## interstitial Si near the interface of SiO2 on Si3N4, 2.3 Å into the amorphous Si3N4 from interface 1, bonded to 2 N at charge +2, bonded to 1 N + 3 Si at charge -2
HSE06 hybrid DFT results
remark: one site in one model; its rebonding leaves an atom further out short of a bond; this method missed its lab check; includes rebonding
vertical transition level relative to the a-Si$_{3}$N$_{4}$ valence band maximum, q = +1 → 0: 2.34 eV
vertical transition level relative to the a-Si$_{3}$N$_{4}$ valence band maximum, q = 0 → +1: 0.16 eV
energy gained by relaxing the defect in charge state +1 from the geometry of charge state 0: 2.37 eV
mass-weighted displacement ΔQ between charge states +1 and 0: 26.4 amu^½ Å

## N vacancy in the vicinity of the a-Si$_{3}$N$_{4}$/a-Al$_{2}$O$_{3}$ interface, layer: amorphous Si$_{3}$N$_{4}$, distance from interface 2: 1.8 Å, bonded atoms: 3 Si
HSE06 hybrid DFT results
remark: one site in one model; this method missed its lab check; includes rebonding
vertical transition level relative to the a-Si$_{3}$N$_{4}$ valence band maximum, q = 0 → +1: 1.14 eV
energy gained by relaxing the defect in charge state +1 from the geometry of charge state 0: 1.71 eV
mass-weighted displacement ΔQ between charge states +1 and 0: 4.7 amu^½ Å